DFT results

trigonal Nb$_{3}$TaN$_{4}$ (P3m1) by DFT-PBE → theoretical band gap 0.0 eV
MnP$_{2}$GeS$_{6}$, sheet, lattice parameters set to MnP$_{2}$GeSe$_{6}$ values by DFT-PBEsol → ionization potential 5.8 eV
InAl3As4 (Pm) by DFT-PBE → mean distance from the In site to its 4 nearest neighbours 2.632 Å
tetragonal FeRe$_{2}$B$_{2}$ (P4/mbm) by DFT-PBEsol → volume 10 Å³ per atom